Computed values

Mo adatom on Si/Mo(321) at a precoverage of 16.2 Si per nm², surface cell area 1.11 nm² by rev-vdW-DF2 (remark: this method missed its lab check on clean surfaces; the surface itself rearranges; the layer rearranges into a higher form than its reference, and a lower one may exist) -> formation energy against Mo(s) 0.16 eV, weakening of adsorption relative to the clean surface (positive if weaker) -0.36 eV
adsorbed MoO2(NH)Cl2 on β-phase Mo2N(001) with a mixed Mo–N termination by r²SCAN+rVV10//rev-vdW-DF2 (remark: the same calculation in rev-vdW-DF2 missed its lab check) -> formation energy w.r.t. Mo(s) + HCl(g) + NH3(g) + H2O(g) + H2(g) -5.67 eV
O-site F dopant in a-InGaZnO4 (3 K/ps quench), O site originally coordinated by three Ga at 1.89, 1.89 and 1.92 Å, Fermi level at the CBM, relative to ½F2 and ½O2 by DD-PBE0 (remark: a learned potential made the glass; not checked against measurements; one site in one model; includes a lasting rearrangement of the glass) -> formation energy of the defect in the +1 charge state -0.65 eV, formation energy of the defect in the -1 charge state -0.13 eV
BC adsorbed on Ir(211) by r²SCAN+rVV10//rev-vdW-DF2 (remark: the same calculation in rev-vdW-DF2 missed its lab check) -> formation energy relative to BH3(g), CH4(g) and H2(g) -0.71 eV
SiH2F adsorbed on Rh(211) by rev-vdW-DF2 (remark: this method missed its lab check; a bond is so stretched that an adsorbate may be little more than its pieces; some starts fell apart, so it may be short-lived) -> formation energy relative to HF(g), SiH4(g) and H2(g) -3.04 eV
adsorbed SiClF2 on Co/Si-terminated CoSi(100) by r²SCAN+rVV10//rev-vdW-DF2 (remark: the same calculation in rev-vdW-DF2 missed its lab check; the slab's lower magnetic state isn't used) -> E_f (vs. HF(g), SiH4(g), HCl(g), H2(g)) -4.88 eV
interstitial H in amorphous In-Ga-Zn-O with an In:Ga:Zn atomic ratio of 2:1:1, site mean, EF set to the CBM, μ = ½E(H2) by HSE (remark: a learned potential made the glass; not checked against measurements; some of its traps are shallow in r2SCAN, and may ionise in a larger cell) -> formation energy of the defect in the -1 charge state 0.76 eV
Mo(PF3) on Si-terminated hexagonal MoSi2(10-11) by rev-vdW-DF2 (remark: this method missed its lab check) -> reaction energy to form it from solid molybdenum and gaseous HF, PH3 and H2 -1.60 eV